We ran PBE0-D3(BJ)//ωB97X-D3(BJ) on the reactant complex of the gas-phase reaction Mo(cyclo[CH2CHCHCHCHCHCH])(CO)2 + Si(OH)(OSiH3)3 → MoH(OSi(OSiH3)3)(cyclo[CH2CHCHCHCHCHCH])(CO)2 (singlet; second reactant: a molecular model of a lone silanol; surface modeled: silica) (remark: not checked against measurements) and found that its ΔH(298 K) relative to separated reactants is -137.9 kJ mol⁻¹.